Computed values

Ba2NiMoSe6 (Fm-3m)
functional: AM05
total magnetic moment per atom: 0.1 μB/atom

RuNbO4 (I-4m2)
functional: PBEsol
remark: doubtful
total magnetic moment per atom: 0.1 μB/atom